Simulation summary

We ran r²SCAN-D4//PBE0-D3(BJ) on the gas-phase reaction GeCl3(NEt2) → GeCl3(NHEt) + C2H4 (remark: not checked against measurements) and found that its enthalpy of activation, ΔH‡, at T = 298 K for one step is 269.2 kJ/mol.
When the solute Au on the (111) surface of Ni (Fm-3m) (unreconstructed, with the A step (close-packed, with a square microfacet), on the vicinal (557) surface with terraces 12.0 Å wide, one Au per 7.3 Å of step, with Au in place of a step-edge Ni atom) is calculated with r²SCAN+rVV10 on rescaled PBEsol geometries, the μ(Au) is 0.0 μB.
We ran r2SCAN meta-GGA on an O atom (bonded to 1 In and 2 Ga; 3.20 Å from the defect) at an O vacancy (charge 0; the missing O was bonded to 2 In and 1 Ga; nearest metals Ga at 1.6 Å, In at 2.0 Å, In at 2.6 Å, In at 2.9 Å and In at 3.7 Å) in amorphous In-Ga-O with In:Ga = 3:1 (remark: such values missed their lab check; a learned potential made the glass) and found that its ¹⁷O QCC (C_Q) is 3.98 MHz and its asymmetry parameter η of the electric field gradient tensor is 0.64.
We ran transition-state theory on optB88-vdW//r²SCAN+rVV10 on the reaction O-H* + MoCl5 → O-MoCl4* + HCl at a full inhibitor layer of butanethiol (bound by BuSH + OH* → C4H9S* + H2O; 3.0 per nm²), less one molecule per cell, on hydroxylated (-111) surface of monoclinic ZrO2, with 4.5 bridging OH groups per nm² (at a gas pressure of 10 Pa, in a 1.33 nm² simulation cell) (remark: not checked against measurements; from a constrained structure, not a true saddle; the true top may be higher; with estimated vibrations) and found that its log10[k(400 °C)/s⁻¹] for the adsorbed precursor state reacting is 1.3.
We ran r²SCAN+rVV10 on the reaction [C2H5O]* + HfCl4 → Cl* + [C2H5O]HfCl3 at a full inhibitor layer of ethanol (bound by EtOH + OH* → C2H5O* + H2O; 5.9 per nm²), less one molecule per cell, on amorphous HfO2 with 6.7 OH/nm² (1.19 nm² periodic slab model) (remark: not checked against measurements; from a constrained structure, not a true saddle; one patch of a glass that a learned potential made; the top may be a constrained point on the way into the layer) and found that its ΔE_TS (vs. separated reactants) is -0.48 eV.
We ran r²SCAN+rVV10 on initially clean a-Al2O3 after O → 2 F exchange at 9.9 O sites per nm² (in-plane supercell area: 1.11 nm2) (remark: a rebuilt layer, which a real surface needn't reach; from a provisional projection; one patch of a glass that a learned potential made; the slab may be too thin) and found that its avg. ICOHP (Al–O back bonds, intact), before modification, surface Al binding 2 added F is -5.63 eV and its average Al-O back-bond ICOHP after surface modification (unbroken bonds, surface Al with 2 added F) is -5.61 eV.
When the reaction [C4H9S]* + Ru(tmm)(CO)3 → [C4H9S]Ru(tmm)(CO)2* + CO (Ru(tmm)(CO)3 = tricarbonyl(trimethylenemethane)ruthenium) at a full inhibitor layer of butanethiol (bound by BuSH → C4H9S* + ½ H2; 6.1 per nm²), less one molecule per cell, on bare Cu(111) slab (1.48 nm² periodic slab model) is calculated with optB88-vdW//r²SCAN+rVV10 (remark: not checked against measurements; a higher saddle may lie on the way; from a constrained structure, not a true saddle), the ΔE_TS (vs. separated reactants) is 2.20 eV and the ΔE‡ (from the adsorbed state) is 2.96 eV.
When gaseous PtOBr2⁺ (doublet, cation of: dibromooxoplatinum) is calculated with ωB97X-D3(BJ), the r(Pt-O) is 1.686 angstrom, the r(Pt-Br) (center to ligand) is 2.264 angstrom, the angle subtended at Pt by two Br atoms is 115 °, the minimum bond angle θ(Br–Pt–O) is 122 ° and the max. bond angle Br-Pt-O is 123 °.
When an N atom (bonded to O and Co) of gaseous tricarbonyl(nitrosyl)cobalt (Co(CO)3(NO)) (molecule in vacuo) is calculated with r²SCAN ΔSCF on r²SCAN+rVV10 geometries, the N 1s photoelectron peak position on a vacuum-referenced binding-energy scale calibrated with one experimental line is 408.51 eV, the N 1s binding energy shift relative to N bonded to 3 H in gas-phase NH3 is 2.99 eV, the N 1s initial-state shift vs. N bound to 3 H in NH3(g) is 5.53 eV and the N 1s BE shift due to final-state effects, referenced to N with 3 bonded H neighbors in NH3 vapor is -2.54 eV.
We ran r2SCAN meta-GGA on an O atom (bonded to 1 In, 2 Ga and 1 Zn; 3.75 Å from the defect) at interstitial H (charge -1; as H on metal; nearest metals Zn at 1.6 Å, Ga at 2.6 Å, Ga at 2.7 Å, Ga at 3.1 Å and Ga at 3.1 Å) in In-Ga-Zn oxide (amorphous, 2:3:1 metal atomic ratio) (remark: such values missed their lab check; a learned potential made the glass; usually not the lowest form at this charge; the sign means little, as η is near 1) and found that its ¹⁷O QCC (C_Q) is -3.31 MHz and its asymmetry parameter η of the electric field gradient tensor is 0.95.
When the reaction RuH2(PF3)4(g) + 18 AlH3(N(CH3)3)(g) → RuAl6(s) + 12 AlH2F(g) + 18 N(CH3)3(g) + 10 H2(g) + 4 PH3(g) is calculated with r²SCAN+rVV10//rev-vdW-DF2 (remark: this method missed its lab check, putting depositions too far uphill), the ΔE_elec of reaction is 3.04 eV, the free energy change of the reaction at 200 °C, 1 bar of each gas is -15.75 eV, the free energy change of the reaction at 300 °C, 1 bar of each gas is -19.31 eV and the free energy change of the reaction at 400 °C, 1 bar of each gas is -22.87 eV.
When the reaction Si-H + H2O → Si-OH + H2 of one molecule with one Si-H bond in Si36N22C28H54 model of a-SiCN:H at 39 at% H (averaged over 3 representative bonds) is calculated with r²SCAN+rVV10 (remark: this method missed its lab check on reaction energies; the glass is a bond-switching model), the overall reaction energy from the separated molecule and glass to the reacted glass and gaseous by-product (negative if exothermic) is -1.06 eV.
We ran DFT (PBEsol) on Y3Zn11 (Immm) (r2SCAN structure, axes a < b < c) and found that its Fermi velocity averaged over the Fermi surface is 5.35 ×10⁵ m/s.
We ran DFT-LDA on (Ca, Hf)-codoped w-AlN with Ca on 16.7% and Hf on 16.7% of cation sites ((0001) film, -3% epitaxial strain, one Al32Ca8Hf8N48 SQS supercell) (remark: the same calculation in r2SCAN+rVV10 missed its lab check) and found that its ε_∞ perpendicular to c is 5.41 and its electronic contribution-only relative permittivity ε_∞,33, 3 ∥ c is 5.58.
We ran scalar-relativistic PBE0 on the H + Sb system (two neutral atoms in free space) (pair energy minus the sum of the isolated-atom energies, lowest state found) (remark: not checked against measurements) and found that its energy relative to the separated atoms at R = 0.05 Å is 9520.4 eV, its energy relative to the separated atoms at R = 0.07 Å is 5942.9 eV, its energy relative to the separated atoms at R = 0.1 Å is 3450.9 eV, its energy relative to the separated atoms at R = 0.125 Å is 2385.8 eV, its energy relative to the separated atoms at R = 0.15 Å is 1740.0 eV and its energy relative to the separated atoms at R = 0.2 Å is 1037.5 eV.
We ran r2SCAN meta-GGA on an interstitial Al atom (Al_i) in ordered Hf0.5Zr0.5O2 (Cmmm, no. 65) (remark: the spin is unsure; a lower state may be missing) and found that its no. of unpaired electrons for defect charge +3 is 0.0 and its no. of unpaired electrons for defect charge +2 is 1.
When an O atom (bonded to 1 In and 3 Zn at 1.94 to 2.24 Å) in amorphous In-Zn-O with In:Zn = 1:3 (quenched structure 3, no defects) is calculated with r2SCAN meta-GGA (remark: such values missed their lab check; a learned potential made the glass), the ¹⁷O QCC (C_Q) is -1.67 MHz and the asymmetry parameter η of the electric field gradient tensor is 0.21.
We ran rev-vdW-DF2 on Sn(NMe2)4 adsorbed on TiN(111), with a full layer of NH in the places of the next N (associative (non-dissociative) adsorption at 1.08 nm⁻²) (remark: not checked against measurements; an idealized termination) and found that its electronic adsorption energy ΔE_ads, exothermic negative is -0.76 eV.
When the reaction [C6H5N]H* + Ru(EtCp)2 → [C6H5N]Ru(EtCp)* + EtCpH (Ru(EtCp)2 = bis(ethylcyclopentadienyl)ruthenium) at a full inhibitor layer of aniline (bound by aniline + OH* → C6H6N* + H2O; 3.9 per nm²), less one molecule per cell, on amorphous Ta2O5 with 4.7 OH/nm² (1.27 nm² periodic slab model) is calculated with r²SCAN+rVV10 (remark: one patch of a glass that a learned potential made; the slab has a lower form), the reacting H-C distance at the transition state is 1.39 angstrom, the reacting Ru-N distance at the transition state is 2.21 angstrom, the reacting N-H distance at the transition state is 1.29 angstrom, the r_TS(Ru–C), shortest of 5 reacting contacts is 2.16 angstrom and the longest of the 5 reacting Ru–C distances at the transition state is 3.06 angstrom.
We ran PBEsol + Boltzmann transport with a constant mean free path on Zr2Ag (I4/mmm, no. 139) (r2SCAN lattice parameters and atomic positions) (remark: not checked against measurements) and found that its relative resistivity change in a transverse magnetic field (orbital effect, averaged over three axes, B times mean free path of 100 T nm) is 0.89 %, its relative resistivity change in a transverse magnetic field (orbital effect, averaged over three axes, B times mean free path of 1000 T nm) is 39 %, its longitudinal orbital MR (three-axis average, field × mean free path = 100 T nm) is 0.53 % and its longitudinal orbital MR (three-axis average, field × mean free path = 1000 T nm) is 17 %.
When the I⁻ + GeBr2 dissociation channel of isolated GeBr2I⁻ is calculated with ωB97M-V//ωB97X-D3(BJ) (remark: not checked against measurements), the 0 K dissociation energy is 1.68 eV.
We ran scalar-relativistic r²SCAN on the Ni + Os system (two neutral atoms in free space) (lowest electronic state found, unrestricted calculation) and found that its expectation value of the S² operator with the atoms 0.35 Å apart is 0.00, its expectation value of the S² operator with the atoms 0.4 Å apart is 0.00, its expectation value of the S² operator with the atoms 0.45 Å apart is 0.00, its expectation value of the S² operator with the atoms 0.5 Å apart is 2.01, its expectation value of the S² operator with the atoms 0.6 Å apart is 2.76 and its expectation value of the S² operator with the atoms 0.7 Å apart is 2.10.
We ran DFT (PBEsol) on YAl2Ge2 (P-3m1, no. 164) (r2SCAN lattice parameters and atomic positions) and found that its ρ₀λ product along a (constant mean free path approximation) is 12.9 ×10⁻¹⁶ Ω m², its ρ₀λ product along c (constant mean free path approximation) is 78.4 ×10⁻¹⁶ Ω m² and its resistivity × mean free path (constant MFP, based on direction-averaged conductivity) is 17.9 ×10⁻¹⁶ Ω m².
When the aqueous oxidation of the Ge-Ge bond of GeH(SiH3)2-GeH3 (a cluster model of SiGe) by H2O2 (3 further explicit waters, etchant at 1 mol/L, one-step oxidation) is calculated with LC-ωPBE-D3(BJ)/SMD//B3LYP-D4 (remark: this method missed its lab check; B3LYP-D4 and ωB97M-V disagree, so the saddle may be misplaced; ωB97M-V's barriers for Ge and SiGe are far above those from measured etch rates), the maximum Gibbs energy rise from the reactants or any minimum to a later transition state at 25 °C is 216.2 kJ/mol and the log10 of the pseudo-first-order Eyring rate constant per bond in s⁻¹ at 25 °C and 1 mol/L etchant is -25.1.
We ran r²SCAN+rVV10 on Co(MeCp)2 adsorbed on α-cristobalite SiO2(101) with 4.9 single silanols per nm² (associative (non-dissociative) adsorption at 0.61 nm⁻²) and found that its Bader charge on the adsorbate (net, positive for electron loss) is 0.04 e, its change in vacuum level on adsorption is -0.42 eV and its magnitude of the net Hirshfeld spin moment on the adsorbate is 1.01 μB.
We ran r²SCAN+rVV10 on rescaled rev-vdW-DF2 geometries on one B-for-Si substitution 4.4 Å deep in C54-type TiSi2(111) with Si termination (indices refer to a cell with a < b < c) (remark: the same calculation in rev-vdW-DF2 missed its lab check on pure metals; the clean surface is partly reconstructed) and found that its E_subst for B replacing Si, with μ(B) = E(BH3, gas) − (3/2)E(H2, gas) and μ(Si) = E(solid Si) per atom is 0.41 eV.
We ran transition-state theory on PBE0-D3(BJ) on the gas-phase reaction Sc(OMe)3 → ScH(OMe)2 + HCHO (remark: not checked against measurements; the saddle lies below the separated products) and found that its log10 of the high-pressure-limit rate constant in s⁻¹ at 200 °C is -12.6, its log10 of the high-pressure-limit rate constant in s⁻¹ at 300 °C is -7.3 and its log10 of the high-pressure-limit rate constant in s⁻¹ at 400 °C is -3.5.
When YIrSn (Pnma) (r2SCAN structure, axes b < a < c) is calculated with r²SCAN + Boltzmann transport with a constant mean free path (remark: not checked against measurements), the relative resistivity change in a transverse magnetic field (orbital effect, averaged over three axes, B times mean free path of 100 T nm) is 2.5 %, the relative resistivity change in a transverse magnetic field (orbital effect, averaged over three axes, B times mean free path of 1000 T nm) is 51 %, the longitudinal orbital MR (three-axis average, field × mean free path = 100 T nm) is 1.1 % and the longitudinal orbital MR (three-axis average, field × mean free path = 1000 T nm) is 17 %.
We ran transition-state theory on r²SCAN+rVV10 on the reaction Si3H8(g) → SiH(SiH3)2* + H* (dissociative adsorption) at the two atoms of one dimer (bare Si and bare Si) on otherwise Cl-passivated Si(001)-(2 × 1) surface (computational cell spanning 2.36 nm^2) (remark: this method missed its lab check on barriers) and found that its common logarithm of the rate coefficient in s⁻¹ for reaction from the adsorbed state at T = 800 °C is 11.9 and its common logarithm of the rate coefficient in s⁻¹ for reaction from the adsorbed state at T = 1000 °C is 12.0.
We ran transition-state theory on r²SCAN+rVV10 on the reaction RuO4 → RuO3* + O* on (2×2)-O/Ru(0001) with 1/4 ML of O at hcp sites (at a gas pressure of 10 Pa, in a 1.01 nm² simulation cell) (remark: this method missed its lab check on sticking probabilities; a lower, reacted state exists; the product can fall back, so it assumes a further step that takes 1 s) and found that its log10(r_net / s⁻¹) per site at 150 °C, competing reactions neglected is -0.8, its log10(r_net / s⁻¹) per site at 250 °C, competing reactions neglected is -0.6, its log10(r_net / s⁻¹) per site at 350 °C, competing reactions neglected is -0.5 and its log10(r_net / s⁻¹) per site at 450 °C, competing reactions neglected is -0.4.
We ran r²SCAN-D4//ωB97X-D3(BJ) on the gas-phase ion-pair formation e⁻ + WO2(NH2) → WO(NH2)⁺ + O⁻ + e⁻ (remark: not checked against measurements; a ground state's spin is unsure) and found that its thermochemical reaction threshold ΔE(0 K) is 13.80 eV.
When one Mg atom on free-standing monolayer GaSe with one Se vacancy in the upper face (at the transition state for passing through) is calculated with r²SCAN+rVV10, the distortion energy of the sheet is 2.38 eV.